Computed values

amorphous ternary oxide containing indium and gallium in a mole ratio of 2 to 1, Ga atom (neighbours O at 1.81, 1.84 and 1.90 Å; H at 1.66 Å; nearest metal In at 3.06 Å; 1.66 Å from the defect) at an O vacancy holding two H (charge +2; as one H on metal and a hydroxyl; the missing O was bonded to 2 In and 2 Ga; nearest metals Ga at 1.9 Å, In at 2.2 Å, In at 2.3 Å, Ga at 3.3 Å and Ga at 3.5 Å) by LAK on r2SCAN geometries (remark: such values missed their lab check; a learned potential made the glass) -> C_Q(⁷¹Ga) -17.5 MHz, EFG asymmetry parameter η 0.42
amorphous In-Ga oxide (In:Ga = 1:5), Ga atom (bonded to 4 O; 3.61 Å from the defect) at an O vacancy holding one H (charge +1; as H on metal; the missing O was bonded to 1 In and 2 Ga; nearest metals Ga at 2.0 Å, In at 2.1 Å, Ga at 3.0 Å, Ga at 3.1 Å and Ga at 3.6 Å) by DFT (r2SCAN) (remark: such values missed their lab check; a learned potential made the glass) -> C_Q(⁷¹Ga) 22.4 MHz, EFG asymmetry parameter η 0.87